- amorphous In-Ga-Zn oxide (In:Ga:Zn = 3:2:1), Ga atom (bonded to 4 O; 3.86 Å from the defect) at an O vacancy holding one H (charge +1; as H on metal; the missing O was bonded to 2 In and 2 Ga; nearest metals In at 2.0 Å, Ga at 2.3 Å, In at 2.3 Å, Ga at 2.4 Å and In at 2.9 Å): DFT-r2SCAN (remark: not checked against measurements; a learned potential made the glass; without the cell's charged background, about 0.2 eV higher per unit of positive charge; with the core hole its sign may differ) initial-state Ga 1s core-level shift (CLS) from the mean Ga binding energy in the defect-free film 0.63 eV, Ga 1s binding energy shift in the initial-state approximation, relative to the same atom without the defect 0.34 eV